Crystal  Symmetry  Case  Functional  Remark  Result
amorphous Ga-Zn oxide (Ga:Zn = 5:1)  -  Ga atom (bonded to 4 O; 3.81 Å from the defect) at an O vacancy holding one H (charge +1; as H on metal; the missing O was bonded to 3 Ga; nearest metals Ga at 1.6 Å, Ga at 1.9 Å, Ga at 2.3 Å, Ga at 3.2 Å and Ga at 3.6 Å)  LAK on r2SCAN geometries  such values missed their lab check; a learned potential made the glass; includes a lasting rearrangement of the glass  NQCC C_Q for Ga-71 -14.3 MHz
monoclinic ZrO2  P21/c  fluorine–fluorine complex (F_i–F_O), charge -1, spin 1/2, on the O site with 3 Zr at a mean 2.09 Å, about C1 symmetry, nucleus: Zr with 6 O at 2.13 to 2.30 Å and 2 F at 2.31 to 2.52 Å, with the most spin  PBEsol on HSE06 geometries  hardly checked against measurements for such a metal; the orbital term is left out, and may be large; the isotropic part lacks core polarization  ⁹¹Zr anisotropic hyperfine coupling constant b (A∥ = a + 2b) -11.6 MHz
the reaction Ir(Me-amd)(CO)2* → Ir(CO)2* + Me-amd* on Ir(111) precovered with 7.4 O per nm²  -  1.61 nm² cell, Me-amd: N,N'-dimethylacetamidinate  harmonic transition-state theory on RPBE//rev-vdW-DF2  DFT didn't follow the whole path; may be too fast, as any rise to the separated fragments isn't counted; the reactant is unbound in this method, so this means little  base-10 logarithm of the forward reaction rate constant in s⁻¹ at 200 °C 7.3; base-10 logarithm of the forward reaction rate constant in s⁻¹ at 300 °C 8.5; base-10 logarithm of the forward reaction rate constant in s⁻¹ at 400 °C 9.3
hexagonal InN  -  cadmium dopant on an indium site, each chemical potential set to the energy per atom of the pure element  HSE06  an unsure finite-size correction; not checked against measurements  defect formation energy at the valence band maximum (q = -1) 3.00 eV
MgF2  P42/mnm  rutile-type structure, in tension along [100], other stresses relaxed  RPBE  the same calculation in r2SCAN missed its lab check  ideal strength in tension (first peak of the true stress vs. strain curve) 10.8 GPa
the product complex of the gas-phase ligand exchange Cu(iPr-amd) + SiH(CH3)3 → CuH + Si(CH3)3(N(C(CH3)(NCH(CH3)2))(CH(CH3)2))  -  singlet; iPr-amd: N,N'-diisopropylacetamidinate  ωB97X-D3(BJ)  -  S_rel (298 K, 1 bar, separated reactants as zero) -187.8 J/(mol K); Hirshfeld charge of the first reactant fragment 0.16 e
clean W(110) surface  -  C atom (in C8H23N4Zr; bonded to H and N, and to 3 W of the surface) of reacted Zr(NMe2)4 (split into C8H23N4Zr (on W) and H (on W)), adsorbate coverage of 0.88 per nm²  PBEsol ΔSCF on r2SCAN+rVV10 geometries  not checked against measurements; other products may be lower  core-level C 1s binding-energy shift (relative to C bonded to 3 H and N in gaseous Zr(NMe2)4, a mean over 8 such atoms, after adding the adsorbate-free surface's work function) -1.43 eV
reaction Rh(CH2CHCH2)(CO)* → Rh(CO)* + CH2CHCH2* on Al/Rh-terminated RhAl(110) precovered with 4.9 AlCl per nm²  -  slab cell with a surface area of 1.01 nm²  rev-vdW-DF2  this method missed its lab check on clean surfaces' barriers  reverse activation barrier from the separately adsorbed products 1.02 eV; difference in gas-referenced transition-state energy between the covered and clean surfaces (covered − clean) -0.77 eV
dissociation of adsorbed SiN(CH3)2 into adsorbed N(CH3)2 and Si on Co/Si-terminated CoSi2(110)  -  -  rev-vdW-DF2  this method missed its lab check  reaction barrier measured from the adsorbed reactant 1.02 eV
wurtzite GaN  P63mc  gallium–boron complex (Ga_i–B_Ga), charge 0, Cs symmetry, local vibrational mode: the 2nd highest of 4, mostly of atoms other than the defect's B  HSE06 at r2SCAN's lattice  -  harmonic vibrational frequency 787 1/cm
Ge(100)-(2×1), with one SH and one H on each dimer, and every SH on the same side of the row  -  reaction S-H* + WF6 → S-WF5* + HF (first ligand exchange), 1.28 nm² cell  transition-state theory on HSE06-D3(BJ)//r2SCAN+rVV10  r2SCAN+rVV10 missed its lab check on barriers  log₁₀ of the rate of crossing the barrier from the gas, per free site, in s⁻¹, at p = 1 Torr and T = 100 °C -8.7; log₁₀ of the rate of crossing the barrier from the gas, per free site, in s⁻¹, at p = 1 Torr and T = 200 °C -6.9; log₁₀ of the rate of crossing the barrier from the gas, per free site, in s⁻¹, at p = 1 Torr and T = 300 °C -5.7; log₁₀ of the rate of crossing the barrier from the gas, per free site, in s⁻¹, at p = 1 Torr and T = 400 °C -4.8; log10 k (s⁻¹) for barrier crossing from the adsorbed state, 100 °C -2.6; log10 k (s⁻¹) for barrier crossing from the adsorbed state, 200 °C 0.2
OsAl  Pm-3m  P at a vacancy trap on the Os sublattice, P coordinated by 7 Os and 4 Al, one Al displaced from its lattice site onto the Os sublattice  RPBE on rescaled r2SCAN geometries  not checked against measurements  ZPE-uncorrected E_bind(P_i–vacancy) with attraction taken as positive 4.36 eV; energy released when the vacancy captures an interstitial P atom (positive if exothermic, with r²SCAN zero-point correction) 4.40 eV
the second transition state in the aqueous oxidation of the Al-As bond of AlCl2(H2O)-AsH2 (a cluster model of AlAs) by Br2  -  3 further explicit waters, etchant at 1 mol/L, multistep oxidation; at this point: Al-As breaks  ωB97M-V/SMD//B3LYP-D4  -  Al-As WBO (bond to leaving group) 0.18; intrinsic atomic orbital partial charge on the central aluminum atom 1.19 e; IAO-derived partial atomic charge on the As being displaced 0.39 e
initial complex of ScBr3 with SiF4 on the gas-phase ligand-exchange pathway to ScBr2F + SiBrF3  -  spin multiplicity 1  PW6B95-D3(BJ)//ωB97X-D3(BJ)  not checked against measurements  ΔH(298 K) relative to separated reactants -48.6 kJ/mol
wurtzite Ga0.67Sc0.33N(0001) sandwiched between short-circuited Zr-terminated ZrB2(0001) electrodes  -  film 8 cation planes thick, ordered alloy with zigzag chains of the rarer cation, AlB2-type ZrB2 electrodes strained to fit it, single polarization domain  r2SCAN+rVV10  not checked against measurements; an interface reacted; carriers spilled into the film in r2SCAN+rVV10, so barriers and fields reflect a pinned band edge, not the interface  polarisation along the film normal at mid-thickness as a proportion of its bulk value 106 %
Ni(dmap)2 adsorbed on Al-terminated NiAl(100)  -  dmap: 1-dimethylamino-2-propoxide  rev-vdW-DF2  this method missed its lab check; a bond is so stretched that an adsorbate may be little more than its pieces  surface binding energy of the adsorbate, Eb (negative if bound) -5.77 eV; E_f [Ni(s)/CH4(g)/H2O(g)/NH3(g)/H2(g) references] 4.05 eV
AlN(000-1) under H coverage  -  reaction AlCH3(g) + H* → AlH(CH3)* (insertion in a surface bond) at a surface N atom, H on three of every four top atoms, 1.00 nm² cell  transition-state theory on r2SCAN+rVV10  not checked against measurements  log10 k for the surface reaction of the adsorbed reactant (k in s⁻¹, 1100 °C) 10.4; log10 k for the surface reaction of the adsorbed reactant (k in s⁻¹, 1350 °C) 10.8; log10 k for the surface reaction of the adsorbed reactant (k in s⁻¹, 1600 °C) 11.2
reaction Hf(CH3O)(MeCp)2(CH3)* → Hf(CH3O)(MeCp)2(CH2)* + H* on Si-terminated HfSi(210) (axes b < c < a)  -  -  harmonic transition-state theory on RPBE//rev-vdW-DF2  -  log10(k_rev/s⁻¹) at 300 °C, per site at unit coverages -1.0; log10 of the reactive sticking probability at 300 °C -23.9
gaseous MgCp(CF3)  -  name: (cyclopentadienyl)(trifluoromethyl)magnesium  binary-encounter-Bethe (BEB) theory on G0W0 levels//ωB97X-D3(BJ)  not checked against measurements  energy of the electron-impact ionisation cross-section maximum 82 eV
the transition state of the gas-phase protolysis WH2Cp2 + CH3SH → WH2(CH3S)Cp + CpH  -  singlet path  ωB97X-D3(BJ)  -  H-C distance (forming bond) 1.43 Å; Mayer bond order of the forming H-C bond 0.42
the aqueous conversion of [Au(C2H3O2)(OH)(H2O)2]⁺ (square planar, singlet, ligand bound by 1 carboxyl O) to [Au(C2H4O2)(OH)2(H2O)]⁺ (square planar, singlet, ligand bound by 1 carboxyl O, protonated at carboxyl O)  -  balanced by liquid water; ligand, in any protonation state: acetate  LC-ωPBE-D3(BJ)/SMD//B3LYP-D4 with no outer waters  not checked against measurements  standard Gibbs free energy change at 25 °C -2.9 kJ/mol
monoclinic Ga2O3  -  zinc–iron complex (Zn_Ga–Fe_Ga), lowest-energy configuration for each charge state  HSE06  the spin is unsure; the supercell may bias an open shell's anisotropy; not checked against measurements  rate of change of the formation energy with equibiaxial tensile strain in (001), charge +1, Fermi level at the top of the valence band 35 meV/%; linear coefficient of E_f(ε) for uniaxial stress in the [100] direction, ε > 0 in tension, charge state +1, εF at the VBM 23 meV/%
ordered In0.25Al0.75As  P-43m  carbon interstitial, alloy with an ordered atomic arrangement  HSE06  -  r_min(C–Al), charge state q = +1 1.88 Å; r_min(C–As), charge state q = 0 1.93 Å; r_min(C–Al), charge state q = -1 1.91 Å; r_min(C–Al), charge state q = -2 1.92 Å
oxidation of the In–P bond in the InP cluster model In(OH)2(H2O)-PH2 by H2O2 in aqueous solution  -  1 further explicit water, etchant at 1 mol/L, an alternative to the lowest path found, multistep oxidation  ωB97M-V/SMD//B3LYP-D4  this method missed its lab check; probably too high, as this functional overestimates saddles with a long O-O bond; the metal has fewer neighbors than in many solids, so may react far more easily than its film; the metal may hold too few waters; ωB97M-V's barriers on metals are below measured ones  largest free energy barrier at 25 °C measured from the reactants or any preceding minimum 134.5 kJ/mol